Simulation summary

An In atom (bonded to 5 O at 2.07 to 2.17 Å) in amorphous InGaZnO4 generated with a cooling rate of 3 K/ps (quenched structure 7, no defects) was studied in r2SCAN with semicore states (remark: such values missed their lab check, which had only other elements; a learned potential made the glass), where its ¹¹⁵In quadrupolar coupling constant C_Q equals -153 MHz.